{"formula": "(100)-oriented tetragonal rutile vanadium(IV) oxide surface", "case": "11.5 Å film", "xc": "PBEsol", "work function Φ [eV]": 5.71, "measured": "VO2 (P21/c): work function 4.81 eV"}